Simulation summary

At the RPBE//rev-vdW-DF2 level, the transfer of one chlorine atom from Al(CH3)2Cl* to the surface, leaving Al(CH3)2*, on NiAl(110) (Al/Ni-terminated, 8.5 preadsorbed CO/nm²) (supercell area of 0.94 nm²) (remark: the saddle has no imaginary mode on a rigid slab; any barrier to entering the layer is left out) shows an E_TS relative to the gas-phase reactant of 1.22 eV.